{"formula": "Sc5CuAg4", "sg": "P4/mmm", "xc": "DFT-r2SCAN", "permittivity at 633 nm (ε1)": -2.3, "permittivity at 633 nm (ε2)": 6.5}